DFT results

graphite (carbon) (No. 194) | HSE06 | calculated gap between filled and empty levels 0.000 eV
As1 Nb2 P1 (No. 1), Ti replacing Nb (site 2 of 4), 1/12 substitution | r²SCAN+rVV10 | calculated gap between filled and empty levels 0.000 eV
skutterudite iridium triantimonide, neutral missing Sb atom, 32 atoms per supercell | PBEsol | calculated gap between filled and empty levels 0.000 eV
As1 In3 N2 (No. 186) | LDA | calculated gap between filled and empty levels 0.000 eV
Ge3 Si1 (No. 8), neutral missing Ge atom (site 3 of 9), 36 atoms per supercell | r²SCAN | calculated gap between filled and empty levels 0.000 eV
Ge2 Se1 Te1 (No. 8), Bi replacing Te, 25% bismuth, -1% biaxial epitaxial strain on (010), i.e. {11-20} referred to the hexagonal parent cell | PBEsol | calculated gap between filled and empty levels 0.000 eV
Ga2 Se1 Te1 (No. 186), Ge replacing Ga (next to 1 Ga and 3 Te), 1/16 substitution | PBEsol+D3(BJ) | calculated gap between filled and empty levels 0.000 eV
Ge3 Si5 (No. 38), neutral missing Ge atom (site 1 of 2), (001)-oriented, in-plane biaxial strain of +4.5%, supercell size 32 atoms | MS2 | calculated gap between filled and empty levels 0.000 eV
Hf3 N8 Pb3 (No. 44), C replacing N (site 4 of 4), 1/16 substitution | HSE06 | calculated gap between filled and empty levels 0.000 eV
Cr2 O6 V1 (No. 136), Bi replacing vanadium, 1/4 substitution | r²SCAN | calculated gap between filled and empty levels 0.000 eV
zinc orthosilicate-II, neutral missing Si atom, 28 atoms per supercell | HSE06@PBE | calculated gap between filled and empty levels 1.986 eV | net spin moment of the cell 4 μB | largest spin moment on one atom 0.479 μB
In4P3As (R3m), neutral P vacancy (site 1 of 3), 32-atom cell | LDA | calculated gap between filled and empty levels 0.000 eV
Bi7 Sb1 (No. 160) | r²SCAN | calculated gap between filled and empty levels 0.000 eV
Cd1 Hg1 S2 (No. 115), Au replacing Cd, 1/8 substitution | PBE+D3(BJ) | calculated gap between filled and empty levels 0.000 eV
Mo1 S1 Se1 (No. 187), As replacing Se (site 1 of 2), 1/12 substitution | PBE0 | calculated gap between filled and empty levels 0.000 eV
Hg1 S2 Zn1 (No. 160), Cu replacing Zn, 1/7 substitution | LDA | calculated gap between filled and empty levels 0.000 eV
Ge1 O4 Si1 (No. 65), N replacing O (next to 2 Ge and 1 Si), 1/16 substitution | HSE06@PBE | calculated gap between filled and empty levels 2.514 eV | net spin moment of the cell 1 μB | largest spin moment on one atom 0.284 μB
wurtzite InN (P63mc), under -1.5% of biaxial strain in the (0001) plane | PBEsol | calculated gap between filled and empty levels 0.000 eV | calculated widest gap near the Fermi level 0.212 eV; vs experiment: unstrained InN (P63mc): band gap = 0.7 eV (approximate)
Ga8Se7S (P1), neutral H interstitial, 32-atom cell | PBE+D3(BJ) | calculated gap between filled and empty levels 0.000 eV
epsilon-iron monosilicide (No. 198), Ru replacing Fe, 1/16 substitution | WC | calculated gap between filled and empty levels 0.106 eV
Cd2 Hg1 S1 Se2 (No. 44), Ga replacing Hg, 1/5 substitution | PBEsol | calculated gap between filled and empty levels 0.000 eV
ST12 germanium, neutral interstitial H, 24 atoms per supercell | LDA | calculated gap between filled and empty levels 0.000 eV
Re1 S1 Te1 (No. 119) | PBE | calculated gap between filled and empty levels 0.088 eV
In7GaN8 (P3m1), Pb substituting for In (site 5 of 7), 14.3% Pb | r²SCAN+D3(BJ) | calculated gap between filled and empty levels 0.000 eV